We ran r2SCAN on Zr3CuN (Cmcm) (remark: metallic, and in good metals electrons carry most of the heat) and found that its Pugh's ductility index (B/G) is 2.04, its longitudinal sound velocity is 5.99 km s⁻¹, its speed of sound (transverse waves) is 3.26 km s⁻¹, its average acoustic velocity is 3.64 km s⁻¹, its Debye characteristic temperature is 425 K and its minimum lattice thermal conductivity is 1.1 W/(m·K).
We ran r2SCAN on Ba3NaO6Pd (R-3c) (remark: metallic, and in good metals electrons carry most of the heat) and found that its Pugh's ductility index (B/G) is 2.10, its longitudinal sound velocity is 4.96 km s⁻¹, its speed of sound (transverse waves) is 2.68 km s⁻¹, its average acoustic velocity is 2.99 km s⁻¹, its Debye characteristic temperature is 353 K and its minimum lattice thermal conductivity is 0.91 W/(m·K).
We ran r2SCAN on Zr2TiNi2Pd2As4 (Pm) (remark: metallic, and in good metals electrons carry most of the heat) and found that its Pugh's ductility index (B/G) is 2.30, its longitudinal sound velocity is 5.34 km s⁻¹, its speed of sound (transverse waves) is 2.80 km s⁻¹, its average acoustic velocity is 3.13 km s⁻¹, its Debye characteristic temperature is 365 K and its minimum lattice thermal conductivity is 0.93 W/(m·K).
When Mg3Au4Al4 (Immm) is calculated with r2SCAN (remark: metallic, and in good metals electrons carry most of the heat), the Pugh's ductility index (B/G) is 3.77, the longitudinal sound velocity is 4.03 km s⁻¹, the speed of sound (transverse waves) is 1.78 km s⁻¹, the average acoustic velocity is 2.01 km s⁻¹, the Debye characteristic temperature is 227 K and the minimum lattice thermal conductivity is 0.61 W/(m·K).
When GaLaMg2Si (I4mm) is calculated with r2SCAN (remark: metallic, and in good metals electrons carry most of the heat), the Pugh's ductility index (B/G) is 1.46, the longitudinal sound velocity is 5.36 km s⁻¹, the speed of sound (transverse waves) is 3.21 km s⁻¹, the average acoustic velocity is 3.55 km s⁻¹, the Debye characteristic temperature is 376 K and the minimum lattice thermal conductivity is 0.83 W/(m·K).
We ran r2SCAN on GaPt6Y2 (C2/m) (remark: metallic, and in good metals electrons carry most of the heat) and found that its Pugh's ductility index (B/G) is 3.11, its longitudinal sound velocity is 4.09 km s⁻¹, its speed of sound (transverse waves) is 1.94 km s⁻¹, its average acoustic velocity is 2.18 km s⁻¹, its Debye characteristic temperature is 248 K and its minimum lattice thermal conductivity is 0.64 W/(m·K).
When BPrS3 (Pna2_1) is calculated with r2SCAN, the Pugh's ductility index (B/G) is 2.32, the longitudinal sound velocity is 4.85 km s⁻¹, the speed of sound (transverse waves) is 2.54 km s⁻¹, the average acoustic velocity is 2.84 km s⁻¹, the Debye characteristic temperature is 307 K and the minimum lattice thermal conductivity is 0.73 W/(m·K).
When H2KO4P (P-1) is calculated with r2SCAN, the Pugh's ductility index (B/G) is 1.91, the longitudinal sound velocity is 4.57 km s⁻¹, the speed of sound (transverse waves) is 2.54 km s⁻¹, the average acoustic velocity is 2.82 km s⁻¹, the Debye characteristic temperature is 366 K and the minimum lattice thermal conductivity is 1.0 W/(m·K). In the lab, H2KO4P (I-42d) shows a longitudinal speed of sound of 5.5 km/s and a Debye temperature of 237 K (from elastic constants).
When Cr3Pt5 (Cmmm) is calculated with r2SCAN (remark: metallic, and in good metals electrons carry most of the heat), the Pugh's ductility index (B/G) is 1.92, the longitudinal sound velocity is 4.74 km s⁻¹, the speed of sound (transverse waves) is 2.63 km s⁻¹, the average acoustic velocity is 2.93 km s⁻¹, the Debye characteristic temperature is 357 K and the minimum lattice thermal conductivity is 0.93 W/(m·K).
When Ba8In2Mg (C2/m) is calculated with r2SCAN (remark: metallic, and in good metals electrons carry most of the heat), the Pugh's ductility index (B/G) is 1.58, the longitudinal sound velocity is 2.34 km s⁻¹, the speed of sound (transverse waves) is 1.37 km s⁻¹, the average acoustic velocity is 1.52 km s⁻¹, the Debye characteristic temperature is 124 K and the minimum lattice thermal conductivity is 0.21 W/(m·K).
When simple cubic Bi is calculated with r2SCAN+rVV10 (remark: metallic, and in good metals electrons carry most of the heat), the Pugh's ductility index (B/G) is 2.65, the longitudinal sound velocity is 2.81 km s⁻¹, the speed of sound (transverse waves) is 1.41 km s⁻¹, the average acoustic velocity is 1.58 km s⁻¹, the Debye characteristic temperature is 146 K and the minimum lattice thermal conductivity is 0.30 W/(m·K). As measured, Bi (R-3m) has a longitudinal speed of sound of 2.29 km/s (298 K) and a transverse speed of sound of 1.1 km/s (polycrystal, 293 K). As measured, Bi (phase not stated, 3-layer polytype) has a Debye temperature of 120 K (calorimetric, Debye curve fitted where Cm = half of 3R).
When S2SeTe3Y6 (C2/m) is calculated with r2SCAN+rVV10 (remark: metallic, and in good metals electrons carry most of the heat), the Pugh's ductility index (B/G) is 2.00, the longitudinal sound velocity is 4.75 km s⁻¹, the speed of sound (transverse waves) is 2.60 km s⁻¹, the average acoustic velocity is 2.90 km s⁻¹, the Debye characteristic temperature is 295 K and the minimum lattice thermal conductivity is 0.64 W/(m·K).
We ran r2SCAN on Ni3Ti2 (Cmcm) (remark: metallic, and in good metals electrons carry most of the heat) and found that its Pugh's ductility index (B/G) is 3.32, its longitudinal sound velocity is 5.95 km s⁻¹, its speed of sound (transverse waves) is 2.76 km s⁻¹, its average acoustic velocity is 3.11 km s⁻¹, its Debye characteristic temperature is 397 K and its minimum lattice thermal conductivity is 1.2 W/(m·K).
We ran r2SCAN on La4PtRu (C2/c) (remark: metallic, and in good metals electrons carry most of the heat) and found that its Pugh's ductility index (B/G) is 2.48, its longitudinal sound velocity is 2.43 km s⁻¹, its speed of sound (transverse waves) is 1.25 km s⁻¹, its average acoustic velocity is 1.40 km s⁻¹, its Debye characteristic temperature is 131 K and its minimum lattice thermal conductivity is 0.27 W/(m·K).
When C10H15N3O8 (P1) is calculated with r2SCAN+rVV10, the Pugh's ductility index (B/G) is 2.62, the longitudinal sound velocity is 4.72 km s⁻¹, the speed of sound (transverse waves) is 2.37 km s⁻¹, the average acoustic velocity is 2.66 km s⁻¹, the Debye characteristic temperature is 392 K and the minimum lattice thermal conductivity is 1.3 W/(m·K).
When KNaO (P4/nmm) is calculated with r2SCAN, the Pugh's ductility index (B/G) is 2.23, the longitudinal sound velocity is 5.05 km s⁻¹, the speed of sound (transverse waves) is 2.68 km s⁻¹, the average acoustic velocity is 2.99 km s⁻¹, the Debye characteristic temperature is 352 K and the minimum lattice thermal conductivity is 0.90 W/(m·K).
When HfMg2Rh3 (P-3m1) is calculated with r2SCAN, the Pugh's ductility index (B/G) is 2.06, the longitudinal sound velocity is 5.17 km s⁻¹, the speed of sound (transverse waves) is 2.80 km s⁻¹, the average acoustic velocity is 3.13 km s⁻¹, the Debye characteristic temperature is 374 K and the minimum lattice thermal conductivity is 0.97 W/(m·K).
We ran r2SCAN+rVV10 on CdGeKTe4Tl (I222) and found that its Pugh's ductility index (B/G) is 1.78, its longitudinal sound velocity is 2.67 km s⁻¹, its speed of sound (transverse waves) is 1.51 km s⁻¹, its average acoustic velocity is 1.68 km s⁻¹, its Debye characteristic temperature is 158 K and its minimum lattice thermal conductivity is 0.31 W/(m·K).
When C6H5O7PSSn2 (P-1) is calculated with r2SCAN+rVV10, the Pugh's ductility index (B/G) is 2.48, the longitudinal sound velocity is 3.50 km s⁻¹, the speed of sound (transverse waves) is 1.79 km s⁻¹, the average acoustic velocity is 2.01 km s⁻¹, the Debye characteristic temperature is 258 K and the minimum lattice thermal conductivity is 0.73 W/(m·K).
We ran r2SCAN+U on CaNiO8Pt3 (R-3m) and found that its Pugh's ductility index (B/G) is 1.81, its longitudinal sound velocity is 4.43 km s⁻¹, its speed of sound (transverse waves) is 2.49 km s⁻¹, its average acoustic velocity is 2.78 km s⁻¹, its Debye characteristic temperature is 345 K and its minimum lattice thermal conductivity is 0.91 W/(m·K).
We ran r2SCAN on Cu6MnZn2 (C2/m) (remark: metallic, and in good metals electrons carry most of the heat) and found that its Pugh's ductility index (B/G) is 2.73, its longitudinal sound velocity is 4.91 km s⁻¹, its speed of sound (transverse waves) is 2.43 km s⁻¹, its average acoustic velocity is 2.73 km s⁻¹, its Debye characteristic temperature is 353 K and its minimum lattice thermal conductivity is 1.0 W/(m·K).
We ran r2SCAN on Mg12ZnGa3 (P4/mmm) (remark: metallic, and in good metals electrons carry most of the heat) and found that its Pugh's ductility index (B/G) is 1.82, its longitudinal sound velocity is 5.27 km s⁻¹, its speed of sound (transverse waves) is 2.97 km s⁻¹, its average acoustic velocity is 3.30 km s⁻¹, its Debye characteristic temperature is 362 K and its minimum lattice thermal conductivity is 0.85 W/(m·K).
When BiInSn (R3m) is calculated with r2SCAN+rVV10 (remark: metallic, and in good metals electrons carry most of the heat), the Pugh's ductility index (B/G) is 2.26, the longitudinal sound velocity is 2.57 km s⁻¹, the speed of sound (transverse waves) is 1.36 km s⁻¹, the average acoustic velocity is 1.52 km s⁻¹, the Debye characteristic temperature is 144 K and the minimum lattice thermal conductivity is 0.30 W/(m·K).
We ran r2SCAN on CaNiPtSi2 (I-4m2) (remark: metallic, and in good metals electrons carry most of the heat) and found that its Pugh's ductility index (B/G) is 2.38, its longitudinal sound velocity is 5.17 km s⁻¹, its speed of sound (transverse waves) is 2.68 km s⁻¹, its average acoustic velocity is 3.00 km s⁻¹, its Debye characteristic temperature is 353 K and its minimum lattice thermal conductivity is 0.91 W/(m·K).
When F4KPr (Pnma) is calculated with r2SCAN, the Pugh's ductility index (B/G) is 2.11, the longitudinal sound velocity is 4.74 km s⁻¹, the speed of sound (transverse waves) is 2.55 km s⁻¹, the average acoustic velocity is 2.85 km s⁻¹, the Debye characteristic temperature is 341 K and the minimum lattice thermal conductivity is 0.89 W/(m·K).
We ran r2SCAN on Ca3CrN3 (P6_3/m) (remark: metallic, and in good metals electrons carry most of the heat) and found that its Pugh's ductility index (B/G) is 1.67, its longitudinal sound velocity is 6.63 km s⁻¹, its speed of sound (transverse waves) is 3.83 km s⁻¹, its average acoustic velocity is 4.25 km s⁻¹, its Debye characteristic temperature is 499 K and its minimum lattice thermal conductivity is 1.2 W/(m·K).
When C3Cr2Ho2 (C2/m) is calculated with r2SCAN (remark: metallic, and in good metals electrons carry most of the heat), the Pugh's ductility index (B/G) is 1.99, the longitudinal sound velocity is 5.63 km s⁻¹, the speed of sound (transverse waves) is 3.09 km s⁻¹, the average acoustic velocity is 3.44 km s⁻¹, the Debye characteristic temperature is 433 K and the minimum lattice thermal conductivity is 1.2 W/(m·K).
We ran r2SCAN+rVV10 on Mg4STe3 (Pmm2) and found that its Pugh's ductility index (B/G) is 2.89, its longitudinal sound velocity is 4.21 km s⁻¹, its speed of sound (transverse waves) is 2.05 km s⁻¹, its average acoustic velocity is 2.30 km s⁻¹, its Debye characteristic temperature is 220 K and its minimum lattice thermal conductivity is 0.48 W/(m·K).
We ran r2SCAN+U on NiGa2GeO6 (C2/c) and found that its Pugh's ductility index (B/G) is 2.33, its longitudinal sound velocity is 7.16 km s⁻¹, its speed of sound (transverse waves) is 3.74 km s⁻¹, its average acoustic velocity is 4.18 km s⁻¹, its Debye characteristic temperature is 571 K and its minimum lattice thermal conductivity is 1.7 W/(m·K).
When C10H8N2Se (P-1) is calculated with r2SCAN+rVV10, the Pugh's ductility index (B/G) is 1.88, the longitudinal sound velocity is 3.43 km s⁻¹, the speed of sound (transverse waves) is 1.91 km s⁻¹, the average acoustic velocity is 2.13 km s⁻¹, the Debye characteristic temperature is 292 K and the minimum lattice thermal conductivity is 0.86 W/(m·K).
We ran r2SCAN on As3CuGe2 (Cc) and found that its Pugh's ductility index (B/G) is 1.70, its longitudinal sound velocity is 4.86 km s⁻¹, its speed of sound (transverse waves) is 2.79 km s⁻¹, its average acoustic velocity is 3.10 km s⁻¹, its Debye characteristic temperature is 330 K and its minimum lattice thermal conductivity is 0.74 W/(m·K).
We ran r2SCAN on CsO6Te2 (Fd-3m) (remark: metallic, and in good metals electrons carry most of the heat) and found that its Pugh's ductility index (B/G) is 1.98, its longitudinal sound velocity is 5.97 km s⁻¹, its speed of sound (transverse waves) is 3.28 km s⁻¹, its average acoustic velocity is 3.65 km s⁻¹, its Debye characteristic temperature is 433 K and its minimum lattice thermal conductivity is 1.1 W/(m·K).